Simulation summary

Crystal & Case & Theory & Remark & Result \\
\hline
amorphous SiO2 surface with an OH density of 4.1 nm⁻² & reaction O-H* + GaMe3 → O-GaMe2* + CH4 (GaMe3 = trimethylgallium), 1.45 nm² periodic slab model & HSE06-D3(BJ)//r2SCAN+rVV10 & not checked against measurements; one patch of a glass that a learned potential made; the slab has a lower form & reaction energy from the separated reactants to the adsorbed products -1.73 eV; overall reaction energy, separated reactants to separated products -1.64 eV; energy cost of desorbing the volatile by-product 0.09 eV \\
CH3NH* dissociation into CH3* and NH* on Ru(10-15) & - & RPBE//rev-vdW-DF2 & not checked against measurements & surface reaction energy ΔE, each adsorbate in its own cell -0.28 eV \\
bare Mo(110) & reaction MoO2Cl2 → MoO2Cl* + Cl* at a full inhibitor layer of acetylacetone (enol) (bound by Hacac → C5H7O2* + ½ H2; 3.3 per nm²), 1.54 nm² cell & rev-vdW-DF2//r2SCAN+rVV10 & not checked against measurements & reaction energy from the separated reactants to the adsorbed products 0.59 eV \\
loss of one F atom from adsorbed Zn(C2H5)F to the Rh(111) surface, leaving Zn(C2H5)* and F* & - & RPBE//rev-vdW-DF2 & this method puts whole depositions too far uphill & surface reaction energy ΔE, each adsorbate in its own cell 0.03 eV \\
the reaction Ru(tmm)(CO)3* → Ru(tmm)(CO)2* + CO* on Al-terminated RuAl(100) & tmm: trimethylenemethane & RPBE//rev-vdW-DF2 & this method puts whole depositions too far uphill; a bond is so stretched that an adsorbate may be little more than its pieces & surface reaction energy ΔE, each adsorbate in its own cell -1.54 eV \\
the reaction cyclo[C(CH2CH3)(SiCl2)CHCHCHCH]* → cyclo[C(CH2CH3)(SiCl)CHCHCHCH]* + Cl* on Ru/Si-terminated CsCl-type RuSi(110) & - & rev-vdW-DF2 & not checked against measurements & surface reaction energy ΔE, each adsorbate in its own cell 0.31 eV \\
m-HfO2(001), clean surface & etch step (*Cl)3(*O)(*OH)HfCl → the surface without it + HfCl4(g) (HfCl4 leaving; once the site has reacted with 4 HCl), in-plane supercell area: 1.06 nm2 & HSE06-D3(BJ)//r2SCAN+rVV10 & not checked against measurements; it's only for a move to another site; the surface is metastable, as it has a lower form & energy of reaction to the adsorbed products, desorption energy not included -1.00 eV \\
(110) face of germanium capped with hydrogen atoms & reaction SiH3(g) + H* → SiH4(g) (abstraction by a radical) at a surface Ge atom, 1.36 nm² simulation cell & RPBE//r2SCAN+rVV10 & not checked against measurements & reaction energy ΔE, separated reactants → separated products -0.94 eV; ΔE_rxn from the separated reactants to the adsorbed products, prior to desorption -0.86 eV; energy needed to release the adsorbed product into the gas phase -0.08 eV \\
C2H4* dissociation to 2 CH2* on Ir(111) & - & optB88-vdW//rev-vdW-DF2 & not checked against measurements & surface reaction energy ΔE, each adsorbate in its own cell 0.41 eV \\
TiN (100), bare & reaction MoF6 → MoF5* + F* at a full inhibitor layer of bis(dimethylamino)dimethylsilane (bound by SiMe2(NMe2)2 → SiC4H12N* + C2H6N*; 1.1 per nm²), less one molecule per cell,, 1.78 nm² periodic slab model & r2SCAN+rVV10 & not checked against measurements & reaction energy from the separated reactants to the adsorbed products -7.47 eV \\
clean W(110) & reaction HfCp(OMe)3 → Hf(C5H5)(OMe)2* + OMe* (HfCp(OMe)3 = (cyclopentadienyl)trimethoxohafnium), 1.13 nm² periodic slab model & optB88-vdW//r2SCAN+rVV10 & not checked against measurements & reaction energy from the separated reactants to the adsorbed products -3.42 eV \\
loss of one H atom from adsorbed SiH2Cl2 to the surface, forming SiHCl2* and H*, on Si-terminated TiSi2 (C54) (111) & - & RPBE//rev-vdW-DF2 & not checked against measurements & surface reaction energy ΔE, each adsorbate in its own cell -0.44 eV \\
pristine (10-10) facet of hexagonal wurtzite ZnO & etch step HF(g) → F (on 1 Zn) + H (on 1 O) (HF splitting its H-F bond, starting over Zn and O), lateral cell size: 1.34 nm² & rev-vdW-DF2//r2SCAN+rVV10 & not checked against measurements & reaction energy from separated reactants to product -1.38 eV \\
otherwise clean Si(001)-2×1 with one P atom replacing the atom at the nearest equivalent top site not bonded to the site & reaction SiH2Cl* → SiHCl* + H* (decomposition of an adsorbed fragment; the group's H moves to a surface Si atom that is three or more bonds from its site, and its Si atom bonds to a surface Si atom that is two bonds from its site) at the two atoms of one dimer (Si-SiH2Cl and Si-Cl), 2.36 nm² simulation cell & RPBE//r2SCAN+rVV10 & not checked against measurements; a bare dimer is flat rather than buckled in some state & energy of reaction -0.23 eV; ΔE to the best-site product found -0.67 eV \\
elementary step Al(CH3)2BrCl* → Al(CH3)BrCl* + CH3* on Al-terminated γ-phase TiAl(110) & - & RPBE//rev-vdW-DF2 & this method puts whole depositions too far uphill & surface reaction energy ΔE, each adsorbate in its own cell -0.09 eV \\
amorphous Zn2SiO4 & reaction Si-O + H2O → Si-OH + H-O of one molecule with one Si-O bond, at one 1.62 Å bond picked for a low transition state, with the attacked Si bonded to 4 O, and the leaving O to 1 Si and 2 Zn at angles of 95° and 142° to the bond & r2SCAN on r2SCAN+rVV10 geometries & the same calculation in r2SCAN+rVV10 missed its lab check on reaction energies; a learned potential made the glass; other bonds change too; the search is unsure in glasses with a metal; the attacked bond doesn't fully break; includes a lasting rearrangement of the glass & ΔrE relative to the infinitely separated molecule and glass, negative if exoergic -0.24 eV \\
amorphous SiBCN with 8% H (modelled as Si28B24N54C8H10) & reaction B-N + H2 → B-H + H-N of one molecule with one B-N bond, at one 1.4 Å bond picked as typical, with the attacked B bonded to 2 N and 1 C, and the leaving N to 1 H, 1 B and 1 Si at angles of 120° and 123° to the bond & rev-vdW-DF2 on r2SCAN+rVV10 geometries & the same calculation in r2SCAN+rVV10 missed its lab check on reaction energies; the glass is a bond-switching model; this glass's gap and easiest reactions may be those of defects; the attacked bond doesn't fully break & ΔrE relative to the infinitely separated molecule and glass, negative if exoergic 0.63 eV \\
the reaction Mo(NH)F2* → MoF2* + NH* on Mo/N-terminated β-Mo2N(001) & - & RPBE//rev-vdW-DF2 & this method puts whole depositions too far uphill & surface reaction energy ΔE, each adsorbate in its own cell 0.41 eV \\
decomposition of chemisorbed or physisorbed CH2NCCH to surface-bound CH2NCC and H on Ni/Si-terminated NiSi(111) & - & rev-vdW-DF2 & not checked against measurements & surface reaction energy ΔE, each adsorbate in its own cell 0.40 eV \\
reaction Al(iPr-amd)I* → AlI* + iPr-amd* on Al/Co-terminated CoAl(110) & iPr-amd: N,N'-diisopropylacetamidinate & optB88-vdW//rev-vdW-DF2 & this method puts whole depositions too far uphill; a bond is so stretched that an adsorbate may be little more than its pieces & surface reaction energy ΔE, each adsorbate in its own cell 1.09 eV \\
β-Si3N4(0001) with 6.0 × 10¹⁴ NH2/cm² and 6.0 × 10¹⁴ NH/cm² & etch step (*N)2SiF2 + MeOH(g) → (*N)SiF2(OCH3) + *NH (MeOH breaking the Si-N back bond; once the site has reacted with 1 HF; the site also has a dative bond to *NH2), lateral cell size: 1.50 nm² & r2SCAN+rVV10 & not checked against measurements; other bonds change too & reaction energy from separated reactants to product -1.16 eV; reaction energy ΔE at the best site identified (product minus isolated reactants) -1.16 eV \\
step in which adsorbed CH3N(CH2)CH2C(CH2)O and adsorbed O react to give adsorbed CH2N(CH2)CH2C(CH2)O and adsorbed OH on Cu(111) & - & RPBE//rev-vdW-DF2 & not checked against measurements & surface reaction energy ΔE, each adsorbate in its own cell -0.05 eV \\
NiAl(110) with 6.5 Cl per nm² on its terrace & etch step *NiCl + *Cl → NiCl2(g) (the Ni is an adatom, and takes Cl from the terrace), 0.92 nm² cell & rev-vdW-DF2//r2SCAN+rVV10 & not checked against measurements; a structure isn't fully relaxed & energy of reaction to the adsorbed products, desorption energy not included 0.07 eV; reaction energy to the adsorbed product in its most stable configuration found -0.07 eV \\
elementary step CH3Br* + * → CH3* + Br* on Al3Ti(110) with Al termination & - & r2SCAN+rVV10//rev-vdW-DF2 & not checked against measurements & surface reaction energy ΔE, each adsorbate in its own cell -1.47 eV \\